First-principles data

adlayer of CoCp on Co(0001), surface cell area 0.85 nm² | r²SCAN+rVV10//rev-vdW-DF2 (remark: not checked against measurements) | mean formation energy per adsorbate (1.2 per nm², against Co(s), CH4(g) and H2(g)): 5.82 eV
iridium (111) surface with adsorbed SiH, surface cell area 1.03 nm² | rev-vdW-DF2 | mean formation energy per adsorbate (12.6 per nm², against SiH4(g) and H2(g)): -1.35 eV | mean formation energy per adsorbate (15.5 per nm², against SiH4(g) and H2(g)): -0.81 eV
NH<sub>2</sub> on CoSi<sub>2</sub>(110) with mixed Co/Si termination, surface cell area 1.21 nm² | r²SCAN+rVV10//rev-vdW-DF2 (remark: not checked against measurements) | mean formation energy per adsorbate (0.8 per nm², against NH3(g) and H2(g)): -1.17 eV | mean formation energy per adsorbate (3.3 per nm², against NH3(g) and H2(g)): -1.14 eV | mean formation energy per adsorbate (4.9 per nm², against NH3(g) and H2(g)): -1.12 eV | mean formation energy per adsorbate (6.6 per nm², against NH3(g) and H2(g)): -0.97 eV | mean formation energy per adsorbate (8.2 per nm², against NH3(g) and H2(g)): -0.86 eV | mean formation energy per adsorbate (9.9 per nm², against NH3(g) and H2(g)): -0.73 eV
an adlayer of atomic H on Ni-terminated δ-Ni2Si(100) (axes b < a < c), 1.05 nm² cell | rev-vdW-DF2 (remark: not checked against measurements; at best metastable in rev-vdW-DF2) | mean formation energy per adsorbate (15.3 per nm², against H2(g)): -0.11 eV
adlayer of TiCp on Al-terminated γ-TiAl(110), surface cell area 1.83 nm² | RPBE//rev-vdW-DF2 (remark: not checked against measurements; the program warned about an electronic state) | mean formation energy per adsorbate (4.4 per nm², against Ti(s), CH4(g) and H2(g)): 5.99 eV
CH<sub>3</sub>O adlayer on Si-terminated Mo<sub>3</sub>Si(110), surface cell area 1.35 nm² | RPBE//rev-vdW-DF2 (remark: not checked against measurements; the surface itself rearranges) | mean formation energy per adsorbate (11.8 per nm², against CH4(g), H2O(g) and H2(g)): 1.77 eV
ruthenium (10-11) surface with adsorbed C<sub>2</sub>H<sub>5</sub>, surface cell area 0.93 nm² | RPBE//rev-vdW-DF2 (remark: at best metastable in rev-vdW-DF2; a forced packing, past saturation) | mean formation energy per adsorbate (10.8 per nm², against CH4(g) and H2(g)): 3.33 eV
adlayer of TaCp on N-terminated ε-TaN(10-11), surface cell area 1.96 nm² | r²SCAN+rVV10//rev-vdW-DF2 (remark: not checked against measurements; a forced packing, past saturation) | mean formation energy per adsorbate (4.6 per nm², against Ta(s), CH4(g) and H2(g)): 5.20 eV | mean formation energy per adsorbate (5.1 per nm², against Ta(s), CH4(g) and H2(g)): 5.63 eV
an adlayer of SiH on Si-terminated TiSi(210) (axes b < c < a), 0.97 nm² cell | rev-vdW-DF2 (remark: not checked against measurements) | mean formation energy per adsorbate (14.4 per nm², against SiH4(g) and H2(g)): -0.24 eV | mean formation energy per adsorbate (15.4 per nm², against SiH4(g) and H2(g)): -0.13 eV
rhodium (211) surface with adsorbed SiH<sub>3</sub>, surface cell area 1.07 nm² | optB88-vdW//rev-vdW-DF2 | mean formation energy per adsorbate (2.8 per nm², against SiH4(g) and H2(g)): -2.54 eV
P-adsorbed RuSi(110) (CsCl-type, mixed Ru/Si termination), surface cell area 0.97 nm² | RPBE//rev-vdW-DF2 (remark: not checked against measurements) | mean formation energy per adsorbate (1.0 per nm², against PH3(g) and H2(g)): -0.37 eV | mean formation energy per adsorbate (4.1 per nm², against PH3(g) and H2(g)): -0.46 eV | mean formation energy per adsorbate (6.2 per nm², against PH3(g) and H2(g)): -0.42 eV | mean formation energy per adsorbate (8.2 per nm², against PH3(g) and H2(g)): -0.34 eV | mean formation energy per adsorbate (10.3 per nm², against PH3(g) and H2(g)): -0.26 eV | mean formation energy per adsorbate (14.4 per nm², against PH3(g) and H2(g)): -0.06 eV
an adlayer of BH on Mo(111), 1.2 nm² cell | RPBE//rev-vdW-DF2 | mean formation energy per adsorbate (20.0 per nm², against BH3(g) and H2(g)): -1.44 eV | mean formation energy per adsorbate (22.5 per nm², against BH3(g) and H2(g)): -1.32 eV
adsorbate layer of N(CH<sub>3</sub>)<sub>2</sub> on Si-terminated C54-type TiSi<sub>2</sub>(111), surface cell area 1.36 nm² | rev-vdW-DF2 (remark: not checked against measurements; the surface itself rearranges; may be far too high, as forms that rebuild the surface were set aside) | mean formation energy per adsorbate (6.6 per nm², against CH4(g), NH3(g) and H2(g)): 1.78 eV | mean formation energy per adsorbate (7.3 per nm², against CH4(g), NH3(g) and H2(g)): 1.98 eV | mean formation energy per adsorbate (8.1 per nm², against CH4(g), NH3(g) and H2(g)): 2.35 eV | mean formation energy per adsorbate (8.8 per nm², against CH4(g), NH3(g) and H2(g)): 2.90 eV
OH on CoAl(110) with mixed Al/Co termination, surface cell area 0.91 nm² | rev-vdW-DF2 (remark: not checked against measurements) | mean formation energy per adsorbate (1.1 per nm², against H2O(g) and H2(g)): -0.86 eV | mean formation energy per adsorbate (4.4 per nm², against H2O(g) and H2(g)): -0.97 eV
I/RuAl(100) adlayer system with atomic I on the Al termination, surface cell area 1.07 nm² | optB88-vdW//rev-vdW-DF2 (remark: not checked against measurements) | mean formation energy per adsorbate (0.9 per nm², against I2(g)): -2.06 eV | mean formation energy per adsorbate (1.9 per nm², against I2(g)): -2.02 eV | mean formation energy per adsorbate (2.8 per nm², against I2(g)): -2.01 eV | mean formation energy per adsorbate (3.7 per nm², against I2(g)): -1.99 eV | mean formation energy per adsorbate (4.7 per nm², against I2(g)): -1.93 eV | mean formation energy per adsorbate (5.6 per nm², against I2(g)): -1.87 eV
layer of atomic hydrogen adsorbed on silicon-terminated HfSi(210) (cell axes ordered b < c < a), surface cell area 1.07 nm² | optB88-vdW//rev-vdW-DF2 (remark: not checked against measurements; the surface itself rearranges; at best metastable in rev-vdW-DF2) | mean formation energy per adsorbate (23.4 per nm², against H2(g)): -0.02 eV
layer of adsorbed C2H5C5H4 on a Ni(111) slab, surface cell area 1.32 nm² | r²SCAN+rVV10//rev-vdW-DF2 (remark: not checked against measurements; a forced packing, past saturation; its magnetic state may differ from rev-vdW-DF2's) | mean formation energy per adsorbate (3.8 per nm², against CH4(g) and H2(g)): 6.91 eV
atomic Br overlayer on the Si-terminated (112) plane of WSi<sub>2</sub> with tetragonal crystal structure, surface cell area 1.24 nm² | RPBE//rev-vdW-DF2 (remark: not checked against measurements; the surface itself rearranges) | mean formation energy per adsorbate (5.6 per nm², against Br2(g)): -1.48 eV | mean formation energy per adsorbate (6.4 per nm², against Br2(g)): -1.34 eV | mean formation energy per adsorbate (8.0 per nm², against Br2(g)): -1.12 eV | mean formation energy per adsorbate (9.6 per nm², against Br2(g)): -0.89 eV
an adlayer of atomic O on Al/Rh-terminated RhAl(110), 1.01 nm² cell | RPBE//rev-vdW-DF2 (remark: not checked against measurements; the surface itself rearranges; at best metastable in rev-vdW-DF2; lies above a mixture of thinner and denser layers in rev-vdW-DF2; may be far too high, as forms that rebuild the surface were set aside) | mean formation energy per adsorbate (13.8 per nm², against O2(g)): -2.03 eV
CN on TiN(100) with mixed N/Ti termination, surface cell area 1.07 nm² | rev-vdW-DF2 (remark: not checked against measurements) | mean formation energy per adsorbate (0.9 per nm², against CH4(g), NH3(g) and H2(g)): 2.32 eV | mean formation energy per adsorbate (1.9 per nm², against CH4(g), NH3(g) and H2(g)): 2.40 eV | mean formation energy per adsorbate (2.8 per nm², against CH4(g), NH3(g) and H2(g)): 2.47 eV | mean formation energy per adsorbate (3.7 per nm², against CH4(g), NH3(g) and H2(g)): 2.55 eV | mean formation energy per adsorbate (4.7 per nm², against CH4(g), NH3(g) and H2(g)): 2.62 eV | mean formation energy per adsorbate (5.6 per nm², against CH4(g), NH3(g) and H2(g)): 2.68 eV
an adlayer of atomic H on Mo/Si-terminated tetragonal MoSi2(110), 1.25 nm² cell | RPBE//rev-vdW-DF2 (remark: not checked against measurements) | mean formation energy per adsorbate (22.4 per nm², against H2(g)): 0.04 eV | mean formation energy per adsorbate (24.0 per nm², against H2(g)): 0.12 eV
N* adlayer on Si-terminated ZrSi<sub>2</sub>(021) (cell axes c < a < b), surface cell area 0.92 nm² | rev-vdW-DF2 (remark: not checked against measurements; the surface itself rearranges; lies above a mixture of thinner and denser layers in rev-vdW-DF2) | mean formation energy per adsorbate (6.6 per nm², against N2(g)): -1.01 eV | mean formation energy per adsorbate (8.7 per nm², against N2(g)): -0.97 eV | mean formation energy per adsorbate (10.9 per nm², against N2(g)): -1.05 eV | mean formation energy per adsorbate (16.4 per nm², against N2(g)): -1.02 eV
adlayer of atomic Si on Ni/Si-terminated NiSi(010) (axes b < a < c), surface cell area 1.16 nm² | RPBE//rev-vdW-DF2 (remark: not checked against measurements; lies above a mixture of thinner and denser layers in rev-vdW-DF2) | mean formation energy per adsorbate (10.4 per nm², against SiH4(g) and H2(g)): -0.09 eV
Cp overlayer on the mixed Hf/N-terminated (100) face of HfN, surface cell area 1.03 nm² | r²SCAN+rVV10//rev-vdW-DF2 (remark: not checked against measurements) | mean formation energy per adsorbate (1.0 per nm², against CH4(g) and H2(g)): 4.45 eV | mean formation energy per adsorbate (1.9 per nm², against CH4(g) and H2(g)): 4.42 eV